With HSE12, we obtain for a (010) slab of Al4 As2 In1 Sb3 in Cm, #8 (8.5 Å thin film) a calculated smallest direct gap of 1.948 eV.
With PET-OMAD-S (machine-learned potential), we obtain for the neutral As vacancy (VAs) (site 2 of 4) in As4 In6 N1 P1 in C2, #5 (36-atom cell, μ_i = μ_i(pure element)) a defect formation energy of 2.11 eV.
Calculations on Al1 Ge4 Hf2 in P-4m2, #115 with r²SCAN+SOC (remark: doubtful: it includes the strain energy of another functional's geometry) yield an energy of formation of -0.35 eV per atom.
With rVV10, we obtain for a 2D slab of Re1 Se4 W1 in Pmmn, #59 (3-layer-thick film) a work function of 4.38 eV.
Calculations on La1 Mg1 Sb2 in P4/nmm, #129 with r²SCAN yield a lattice constant a of 4.497 Å and a lattice constant c of 11.24 Å.
With HSE, we obtain for Co3 Mo2 Nb2 in P3m1, #156 a volume of 13.6 Å³ per atom.
Calculations on a (110) slab of Mo2 Pt1 Ti3 in P4/mmm, #123 (8.9 Å thin film) with r²SCAN+SOC yield a work function of 4.38 eV.
With r²SCAN, we obtain for a (010) slab of Ca3 Ga3 Ni2 in C2/m, #12 (4.1 Å thin film) a surface energy of 0.96 J/m².
Calculations on a (110) slab of Nb8 W1 in I4/mmm, #139 (13.8 Å thin film) with GGA-PBEsol yield a surface energy of 2.34 J/m².
Calculations on Co2 Nb1 Ti2 W1 in I4/mmm, #139 with SevenNet-0 (machine-learned potential) yield a highest zone-centre vibration of the computed cell of 200.6 cm⁻¹ and an energy of mixing from Ti3WCo2 and Nb3WCo2 in the P4/mmm structure of -0.436 meV/atom.
With r²SCAN+rVV10, we obtain for Pt substituting for Ni in Ni2PTe2 in P63/mmc (1 in 12) a substitution energy of 0.00 eV.
With HSE, we obtain for a (11-20) slab of Al1 C2 Mg1 V4 in P-6m2, #187 (5.8 Å thin film) a calculated band gap of 0.00 eV.
With GGA-PBEsol, we obtain for the neutral O vacancy (VO) in Bi1 Cu2 La1 O2 Te2 in P4mm, #99 (32-atom cell, μ_i = μ_i(pure element)) a defect formation energy of 4.04 eV.
With GGA-PBEsol, we obtain for Br1 I1 Li2 in I-42d, #122 a volume of 27.9 Å³ per atom.
With r²SCAN+rVV10, we obtain for substitutional Mo on the Si site (MoSi) in CdI2-type silicon disulfide in P-3m1, #164 (1 of 9 replaced) a substitution energy of 0.67 eV.
Calculations on a (110) slab of Ba1 Sr2 Zn1 in P4/mmm, #123 (8.4 Å thin film) with SOGGA (remark: doubtful) yield a density of states within about 0.2 eV of the Fermi level of 1.198 states/eV per atom.
Calculations on Ca1 Ge2 Pd1 Ru1 in I-4m2, #119 with GGA-PBEsol yield a density of states within about 0.4 eV of the Fermi level of 0.409 states/eV per atom.
With HSE, we obtain for Au3 La1 Pt1 in Imm2, #44 (remark: doubtful: the cell and its end members may not have kept one structure) an energy of mixing from LaAu4 and LaPt4 in the I4/mmm structure of -17.91 meV/atom.
With DFT-LDA, we obtain for a (001) slab of Nb1 O3 Sr1 in Pnma, #62 (11.3 Å thin film) a density of states within about 0.2 eV of the Fermi level of 0.412 states/eV per atom.
With HSE, we obtain for substitutional Pb on the Au site (PbAu) in Au4 Ti1 in C2/m, #12 (1 of 24 replaced) a density of states within about 0.4 eV of the Fermi level of 0.472 states/eV per atom.
With GGA-PBEsol, we obtain for Al7 Cu1 Y2 in P4mm, #99 a density of states within about 0.4 eV of the Fermi level of 0.376 states/eV per atom.
Calculations on Ag7 Ga2 Zn2 in Imm2, #44 with vdW-DF2 yield a density of states within about 0.4 eV of the Fermi level of 0.260 states/eV per atom.
Calculations on Fe1 H6 Mg1 Rb2 in P-3m1, #164 with r²SCAN+rVV10 yield a mean electron mass of 1.45 electron masses.
Calculations on a (100) slab of Co1 Si1 Zr1 in P4/nmm, #129 (16.7 Å thin film) with r²SCAN yield a mean distance to the nearest neighbour of 2.425 Å, a distance between the film's outermost nuclei of 15.18 Å and a shortest distance between two atoms of 2.237 Å.